Relaxed structures from a DFT study of As on Se's site at the Se core of the 30° Shockley partial in ZnSe (F-43m)

They can include metastable forms and reference structures, such as a clean host or a free molecule. Learned potentials proposed many of the starting structures, and made any amorphous part.

The defect in the dipole's cell (AsSe287Zn288, charge +1), relaxed in r2SCAN:
576
Lattice="21.4935 -19.6491 0.9503 20.2659 19.6491 -1.1305 0 0 16.0278" pbc="T T T"
Zn 27.217 10.207 -0.52
Se 27.2 12.629 -0.471
Se 22.642 6.117 -0.356
Zn 17.979 6.912 -0.357
Zn 24.937 6.951 -0.415
Se 17.978 9.373 -0.384
Se 24.914 9.386 -0.429
Zn 13.332 10.191 -0.45
Zn 20.293 10.202 -0.378
Se 13.359 12.664 -0.442
Se 20.314 12.657 -0.352
Zn 15.692 13.466 -0.367
Zn 22.631 13.493 -0.38
Zn 22.698 3.673 -0.278
Se 22.685 15.942 -0.306
Zn 18.088 16.762 -0.267
Se 25.228 -0.426 -0.085
Zn 20.566 0.399 -0.108
Zn 27.476 0.459 -0.106
Zn 25.415 -2.883 0.107
Se 30.202 -3.622 0.221
Se 13.901 -6.969 0.324
Zn 30.184 -6.124 0.313
Zn 11.408 -2.959 0.313
Zn 9.258 -6.276 0.545
Se 9.196 -3.874 0.646
Zn 32.557 -2.914 0.569
Se 37.242 -3.717 0.66
Zn 4.75 -2.873 0.767
Se 39.711 -0.425 0.808
Se 4.868 -0.42 0.908
Se 32.771 -0.42 0.856
Zn 37.429 0.414 0.857
Zn 2.592 0.433 0.954
Se 37.592 2.862 1.057
Zn 5.145 3.688 1.218
Zn 33.082 3.785 1.201
Se 33.065 6.2 1.27
Zn 30.739 0.662 1.397
Se 30.751 3.027 1.449
Zn 7.524 6.907 1.376
Se 9.873 2.793 1.46
Se 12.176 6.099 1.525
Zn 28.402 7.008 1.46
Se 28.398 9.429 1.474
Zn 26.067 13.471 1.549
Zn 12.183 3.627 1.61
Se 26.118 6.146 1.585
Zn 14.496 6.913 1.601
Zn 21.469 6.933 1.646
Se 14.498 9.38 1.563
Se 21.451 9.381 1.624
Zn 16.819 10.193 1.616
Zn 23.758 10.209 1.583
Se 16.844 12.655 1.637
Se 23.756 12.65 1.618
Se 16.903 2.84 1.694
Se 23.879 2.85 1.733
Zn 19.215 3.655 1.725
Zn 26.145 3.713 1.656
Se 19.163 6.108 1.653
Zn 19.167 13.481 1.656
Se 19.222 15.938 1.73
Zn 21.551 16.782 1.707
Se 14.698 -0.427 1.815
Zn 17.024 0.389 1.834
Se 21.754 -0.424 1.906
Se 28.698 -0.41 1.921
Zn 24.038 0.408 1.898
Zn 10.011 0.369 2.013
Se 24.283 -16.764 2.116
Zn 19.652 -15.947 2.133
Se 19.61 -3.684 2.069
Se 26.632 -3.672 2.131
Zn 14.93 -2.873 2.094
Zn 21.912 -2.874 2.062
Se 19.705 -13.495 2.205
Se 26.669 -13.497 2.225
Zn 22.028 -12.672 2.185
Se 22.04 -10.215 2.201
Zn 17.409 -9.394 2.24
Zn 24.36 -9.405 2.217
Se 17.374 -6.949 2.211
Se 24.349 -6.941 2.177
Zn 19.681 -6.135 2.162
Zn 26.669 -6.146 2.223
Zn 28.956 -2.895 2.18
Zn 15.12 -12.646 2.29
Se 29.021 -10.255 2.302
Se 15.098 -10.213 2.322
Se 31.353 -6.945 2.337
Zn 12.725 -6.162 2.33
Se 12.659 -3.724 2.27
Zn 31.337 -9.432 2.388
Zn 10.455 -9.432 2.487
Se 10.437 -7.011 2.54
Zn 33.691 -6.176 2.506
Se 33.739 -3.696 2.575
Zn 8.084 -2.893 2.625
Zn 36.096 -2.902 2.667
Se 5.793 -3.75 2.771
Se 36.246 -0.435 2.847
Zn 40.881 0.418 2.822
Zn 5.962 0.414 2.946
Zn 33.999 0.456 2.881
Se 1.409 -0.407 2.95
Se 8.107 -0.554 3.053
Zn 36.482 3.713 3.072
Se 6.276 2.864 3.229
Se 34.156 2.882 3.182
Zn 31.91 7.006 3.294
Zn 8.654 3.593 3.413
Se 8.669 6.086 3.408
Se 29.587 6.222 3.45
Zn 29.55 3.815 3.47
Zn 10.991 6.911 3.512
Se 11.005 9.393 3.458
Zn 27.232 10.242 3.49
Se 27.231 12.671 3.536
Se 13.439 2.847 3.625
Se 15.689 6.124 3.616
Zn 24.945 6.965 3.593
Se 17.986 9.389 3.624
Se 24.93 9.403 3.579
Zn 13.331 10.192 3.559
Zn 20.3 10.211 3.63
Se 13.358 12.666 3.565
Zn 15.691 13.468 3.641
Zn 22.626 13.497 3.63
Se 20.411 2.85 3.741
Se 27.325 2.885 3.664
Zn 15.744 3.668 3.695
Zn 22.703 3.679 3.727
Se 22.651 6.125 3.651
Zn 18.003 6.933 3.653
Se 20.311 12.663 3.657
Se 22.658 15.947 3.709
Zn 18.085 16.764 3.741
Se 11.45 -0.466 3.911
Se 18.25 -0.414 3.857
Se 25.23 -0.424 3.918
Zn 13.688 0.402 3.901
Zn 20.55 0.401 3.878
Zn 27.477 0.461 3.899
Se 20.781 -16.776 4.129
Zn 23.114 -15.944 4.113
Se 16.122 -3.678 4.101
Se 23.106 -3.681 4.079
Zn 18.418 -2.861 4.053
Zn 25.416 -2.881 4.112
Se 23.175 -13.485 4.187
Zn 18.566 -12.666 4.216
Zn 25.505 -12.674 4.218
Se 18.565 -10.218 4.237
Se 25.527 -10.208 4.227
Zn 20.88 -9.4 4.205
Se 20.855 -6.946 4.168
Se 27.861 -6.933 4.24
Zn 16.2 -6.126 4.209
Zn 23.167 -6.139 4.171
Se 30.204 -3.619 4.228
Se 16.248 -13.495 4.279
Zn 13.938 -9.397 4.335
Zn 27.856 -9.414 4.286
Se 13.904 -6.962 4.323
Zn 30.185 -6.121 4.32
Zn 11.504 -2.891 4.285
Se 11.628 -10.22 4.473
Zn 9.279 -6.164 4.555
Se 9.245 -3.746 4.617
Zn 32.56 -2.913 4.577
Se 37.24 -3.716 4.668
Zn 4.708 -2.852 4.787
Se 39.708 -0.423 4.819
Se 4.785 -0.401 4.946
Se 32.777 -0.419 4.867
Zn 37.427 0.415 4.865
Zn 2.523 0.434 4.992
Se 37.588 2.864 5.065
Zn 5.096 3.702 5.204
Zn 33.085 3.781 5.208
Se 33.071 6.195 5.275
Zn 30.742 0.661 5.407
Se 9.892 2.809 5.446
Zn 7.496 6.948 5.375
Se 30.753 3.026 5.457
Se 12.182 6.111 5.531
Zn 28.407 7.021 5.466
Se 28.405 9.444 5.48
Zn 26.089 13.515 5.549
Zn 12.208 3.638 5.591
Se 26.124 6.154 5.592
Zn 14.502 6.922 5.608
Se 14.5 9.389 5.571
Se 21.467 9.4 5.631
Zn 16.821 10.199 5.624
Zn 23.774 10.233 5.589
Se 16.843 12.66 5.646
Se 23.779 12.677 5.622
Se 16.948 2.859 5.712
Se 23.883 2.856 5.738
Zn 19.247 3.677 5.739
Zn 26.149 3.72 5.662
Se 19.183 6.129 5.663
Zn 21.487 6.951 5.654
Zn 19.166 13.483 5.666
Se 19.213 15.939 5.742
Zn 21.537 16.782 5.726
Zn 10.182 0.346 5.785
Se 14.861 -0.417 5.909
Se 21.752 -0.417 5.897
Se 28.698 -0.407 5.928
Zn 17.137 0.409 5.881
Zn 24.037 0.412 5.898
Se 24.243 -16.759 6.122
Zn 19.647 -15.943 6.139
Se 19.607 -3.678 6.064
Se 26.63 -3.668 6.138
Zn 14.969 -2.865 6.114
Zn 21.909 -2.868 6.065
Se 19.703 -13.492 6.213
Se 26.651 -13.482 6.228
Zn 22.026 -12.668 6.193
Se 22.039 -10.21 6.21
Zn 17.414 -9.39 6.244
Zn 24.359 -9.401 6.225
Se 17.376 -6.945 6.209
Se 24.348 -6.937 6.185
Zn 19.681 -6.129 6.165
Zn 26.668 -6.142 6.229
Zn 28.955 -2.892 6.187
Zn 15.126 -12.649 6.295
Se 15.104 -10.216 6.324
Se 29.013 -10.226 6.306
Se 31.355 -6.938 6.344
Zn 12.744 -6.142 6.335
Se 12.695 -3.711 6.269
Zn 31.338 -9.425 6.396
Zn 10.457 -9.404 6.486
Se 10.447 -6.979 6.531
Zn 33.694 -6.173 6.515
Se 33.743 -3.693 6.584
Zn 8.151 -2.853 6.652
Zn 36.101 -2.899 6.678
Se 5.84 -3.695 6.764
Zn 40.858 0.422 6.845
Se 8.188 -0.43 6.947
Se 36.256 -0.433 6.863
Zn 5.959 0.465 6.929
Zn 34.007 0.457 6.893
Se 1.377 -0.409 6.991
Zn 36.485 3.715 7.083
Se 6.264 2.903 7.209
Se 34.159 2.883 7.191
Zn 31.911 7.005 7.293
Zn 8.645 3.661 7.368
Se 8.658 6.134 7.39
Zn 29.549 3.816 7.475
Se 29.587 6.223 7.454
Zn 10.994 6.916 7.516
Se 11.007 9.398 7.465
Zn 27.239 10.259 7.495
Se 27.239 12.69 7.538
Se 13.447 2.848 7.617
Se 15.691 6.127 7.622
Zn 24.954 6.977 7.599
Se 17.99 9.395 7.631
Se 24.938 9.416 7.585
Zn 13.333 10.197 7.568
Zn 20.305 10.217 7.636
Se 13.361 12.67 7.574
Zn 22.636 13.505 7.635
Se 27.324 2.886 7.67
Zn 15.753 3.67 7.698
Zn 22.718 3.691 7.737
Se 22.661 6.136 7.659
Zn 18.004 6.939 7.66
Se 20.32 12.67 7.663
Zn 15.694 13.471 7.652
Se 22.677 15.954 7.713
Se 20.432 2.859 7.754
Zn 18.092 16.767 7.76
Se 11.463 -0.457 7.859
Se 18.32 -0.414 7.894
Se 25.223 -0.422 7.925
Zn 13.7 0.41 7.92
Zn 20.602 0.411 7.899
Zn 27.472 0.462 7.905
Se 20.769 -16.772 8.139
Zn 23.099 -15.938 8.127
Se 16.15 -3.688 8.117
Se 23.1 -3.677 8.086
Zn 18.439 -2.863 8.065
Zn 25.411 -2.879 8.119
Se 23.17 -13.481 8.198
Zn 18.569 -12.664 8.227
Zn 25.499 -12.669 8.23
Se 18.564 -10.214 8.247
Se 25.525 -10.204 8.236
Zn 20.88 -9.397 8.215
Se 20.851 -6.942 8.177
Se 27.86 -6.925 8.249
Zn 16.212 -6.131 8.216
Zn 23.164 -6.137 8.18
Se 30.203 -3.616 8.235
Se 16.249 -13.491 8.29
Zn 13.944 -9.405 8.336
Zn 27.851 -9.402 8.297
Se 13.919 -6.974 8.319
Zn 30.185 -6.117 8.327
Zn 11.548 -2.859 8.295
Se 11.631 -10.222 8.463
Zn 9.29 -6.152 8.55
Se 9.279 -3.726 8.621
Zn 32.559 -2.912 8.584
Se 37.245 -3.714 8.68
Zn 4.729 -2.844 8.788
Se 4.822 -0.391 8.944
Se 32.773 -0.417 8.872
Se 39.724 -0.422 8.855
Zn 37.439 0.415 8.886
Zn 9.467 0.344 9.016
Zn 2.547 0.431 9.002
Se 37.593 2.864 9.077
Zn 5.097 3.702 9.21
Zn 33.085 3.785 9.215
Se 33.068 6.2 9.281
Zn 30.738 0.662 9.41
Se 9.81 2.806 9.366
Zn 7.493 6.956 9.38
Se 30.753 3.027 9.462
Se 12.164 6.071 9.53
Zn 28.406 7.018 9.47
Se 28.404 9.44 9.482
Zn 12.17 3.575 9.568
Se 26.123 6.154 9.599
Zn 14.482 6.904 9.61
Se 14.496 9.377 9.577
Se 21.467 9.401 9.637
Zn 16.818 10.195 9.631
Zn 23.774 10.234 9.595
Se 23.782 12.678 9.627
Zn 26.092 13.516 9.557
Se 16.952 2.858 9.717
Zn 19.249 3.679 9.745
Zn 26.15 3.72 9.671
Se 19.183 6.13 9.669
Zn 21.487 6.953 9.661
Se 16.849 12.659 9.653
Zn 19.174 13.486 9.673
Zn 21.569 16.789 9.74
Se 23.885 2.856 9.751
Se 19.238 15.944 9.751
Se 14.893 -0.425 9.908
Se 21.76 -0.416 9.929
Se 28.696 -0.408 9.933
Zn 17.155 0.408 9.884
Zn 24.043 0.412 9.916
Se 24.247 -16.76 10.124
Se 19.607 -3.677 10.087
Se 26.628 -3.669 10.145
Zn 14.971 -2.872 10.115
Zn 21.911 -2.868 10.079
Zn 19.653 -15.945 10.158
Se 19.706 -13.493 10.225
Se 26.652 -13.483 10.237
Zn 22.03 -12.672 10.212
Se 22.041 -10.213 10.221
Zn 24.362 -9.406 10.24
Se 17.372 -6.943 10.227
Se 24.348 -6.941 10.194
Zn 19.678 -6.128 10.178
Zn 26.667 -6.144 10.242
Zn 28.953 -2.893 10.194
Zn 15.122 -12.642 10.305
Se 15.098 -10.208 10.339
Se 29.011 -10.219 10.313
Zn 17.41 -9.388 10.255
Zn 12.758 -6.16 10.328
Se 12.714 -3.742 10.27
Zn 31.337 -9.422 10.402
Se 31.354 -6.936 10.351
Zn 10.461 -9.425 10.478
Se 10.461 -7.006 10.509
Zn 33.693 -6.172 10.523
Se 33.741 -3.693 10.591
Zn 8.168 -2.879 10.664
Zn 36.098 -2.9 10.685
Se 5.848 -3.695 10.77
Se 8.201 -0.445 10.896
Se 36.246 -0.434 10.868
Zn 40.923 0.415 10.87
Zn 33.999 0.459 10.898
Se 1.463 -0.405 11.038
Zn 5.962 0.418 10.979
Zn 36.483 3.715 11.091
Se 6.258 2.877 11.21
Se 34.156 2.885 11.198
Zn 8.621 3.652 11.334
Zn 31.909 7.007 11.302
Se 8.656 6.126 11.386
Zn 29.549 3.815 11.482
Se 29.587 6.222 11.459
Zn 10.991 6.911 11.508
Se 11.006 9.394 11.467
Zn 27.23 10.238 11.499
Se 27.232 12.665 11.539
Se 13.427 2.823 11.603
Se 15.682 6.118 11.623
Zn 24.945 6.966 11.607
Se 17.988 9.391 11.636
Se 24.928 9.404 11.592
Zn 13.332 10.192 11.571
Zn 20.303 10.217 11.642
Se 13.361 12.666 11.58
Zn 22.646 13.51 11.643
Se 11.526 -0.573 11.706
Se 27.325 2.884 11.678
Zn 15.726 3.659 11.687
Zn 22.706 3.682 11.746
Se 22.652 6.127 11.667
Zn 17.996 6.933 11.662
Se 20.327 12.671 11.67
Zn 15.694 13.467 11.656
Se 22.714 15.961 11.724
Se 20.417 2.852 11.766
Zn 18.092 16.761 11.759
Se 18.283 -0.415 11.932
Se 25.229 -0.425 11.937
Zn 13.668 0.373 11.885
Zn 20.574 0.404 11.92
Zn 27.477 0.46 11.914
Zn 23.128 -15.953 12.149
Se 16.13 -3.684 12.144
Se 23.104 -3.681 12.096
Zn 18.424 -2.864 12.083
Zn 25.415 -2.882 12.128
Se 20.792 -16.776 12.151
Se 23.182 -13.493 12.212
Zn 18.566 -12.664 12.234
Se 25.53 -10.218 12.249
Zn 20.878 -9.4 12.222
Se 20.852 -6.945 12.184
Zn 16.199 -6.128 12.232
Zn 23.165 -6.14 12.188
Se 30.201 -3.619 12.242
Se 16.246 -13.491 12.297
Zn 25.514 -12.687 12.253
Se 18.562 -10.215 12.254
Zn 27.856 -9.416 12.316
Se 13.899 -6.957 12.349
Se 27.86 -6.935 12.259
Zn 30.183 -6.121 12.336
Zn 11.563 -2.872 12.311
Zn 13.934 -9.391 12.352
Se 11.625 -10.219 12.473
Zn 9.294 -6.222 12.526
Se 9.311 -3.818 12.582
Zn 32.557 -2.913 12.591
Se 37.245 -3.717 12.683
Zn 4.775 -2.825 12.812
Se 39.713 -0.426 12.84
Zn 9.659 0.381 12.803
Se 32.771 -0.419 12.879
Zn 37.432 0.416 12.882
Se 5.028 -0.393 13.093
Zn 2.708 0.403 13.06
Se 37.595 2.864 13.081
Zn 5.144 3.662 13.241
Zn 33.082 3.786 13.223
Se 9.83 2.828 13.326
Se 33.065 6.2 13.29
Zn 30.738 0.663 13.42
Zn 7.52 6.912 13.41
Se 30.751 3.027 13.47
Zn 12.156 3.612 13.525
Se 12.168 6.092 13.53
Zn 28.403 7.009 13.477
Se 28.399 9.43 13.489
Se 26.12 6.146 13.605
Zn 14.488 6.906 13.613
Se 14.496 9.376 13.583
Se 21.457 9.39 13.644
Zn 16.818 10.191 13.637
Zn 23.765 10.223 13.602
Se 23.779 12.667 13.635
Zn 26.094 13.496 13.562
Se 16.909 2.844 13.724
Zn 26.147 3.713 13.677
Se 19.166 6.115 13.675
Zn 21.472 6.941 13.667
Se 16.846 12.654 13.659
Zn 19.17 13.479 13.677
Zn 21.559 16.774 13.733
Se 23.881 2.85 13.757
Zn 19.218 3.662 13.752
Se 19.229 15.936 13.752
Se 14.788 -0.445 13.937
Se 21.756 -0.423 13.936
Se 28.698 -0.41 13.943
Zn 17.082 0.398 13.918
Zn 24.04 0.408 13.922
Se 24.29 -16.778 14.144
Se 19.609 -3.684 14.092
Zn 14.944 -2.893 14.147
Zn 21.912 -2.874 14.086
Zn 19.656 -15.947 14.16
Se 19.705 -13.494 14.229
Zn 22.029 -12.673 14.213
Se 22.04 -10.215 14.226
Zn 24.361 -9.407 14.244
Se 17.371 -6.948 14.233
Se 24.349 -6.943 14.2
Zn 19.678 -6.135 14.184
Zn 26.668 -6.147 14.249
Se 26.63 -3.673 14.154
Zn 28.954 -2.895 14.202
Se 26.674 -13.515 14.257
Zn 15.119 -12.644 14.311
Se 29.019 -10.252 14.328
Se 15.096 -10.211 14.344
Zn 17.408 -9.392 14.261
Se 12.663 -3.713 14.341
Zn 31.338 -9.433 14.409
Se 31.354 -6.945 14.358
Zn 12.726 -6.147 14.364
Zn 10.456 -9.43 14.494
Se 10.436 -7.009 14.536
Zn 33.692 -6.176 14.528
Se 33.74 -3.696 14.596
Zn 8.24 -2.971 14.636
Zn 36.097 -2.902 14.688
As 8.676 -0.602 14.723
Se 5.886 -3.72 14.778
Zn 40.891 0.42 14.846
Se 36.246 -0.435 14.869
Zn 33.999 0.458 14.903
Se 1.418 -0.417 14.986
Zn 36.482 3.715 15.095
Zn 6.437 0.391 15.221
Se 34.156 2.884 15.204
Se 6.334 2.86 15.258
Zn 31.906 7.006 15.312
Zn 8.7 3.557 15.384
Se 8.691 6.061 15.419
Zn 29.547 3.814 15.49
Se 29.584 6.22 15.469
Zn 11 6.906 15.524
Se 11.007 9.388 15.477
Se 13.334 2.827 15.615
Se 15.661 6.09 15.633
Se 27.324 2.882 15.685
Zn 15.684 3.624 15.7
Zn 13.484 0.406 15.805
Se 20.407 2.844 15.766
Se 18.274 -0.428 15.921
Se 10.902 -0.56 15.99
Zn 23.132 -15.952 16.144
Se 16.134 -3.696 16.148
Se 23.105 -3.683 16.102
Zn 18.428 -2.876 16.085
Se 20.793 -16.776 16.153
Se 23.181 -13.492 16.211
Zn 18.564 -12.666 16.238
Zn 25.512 -12.684 16.247
Zn 20.878 -9.401 16.227
Se 20.853 -6.947 16.191
Zn 16.2 -6.141 16.24
Zn 23.165 -6.141 16.193
Se 16.245 -13.492 16.302
Se 18.562 -10.217 16.259
Se 25.53 -10.217 16.251
Zn 27.859 -9.422 16.317
Se 27.862 -6.941 16.265
Zn 13.933 -9.403 16.358
Se 11.621 -10.221 16.488
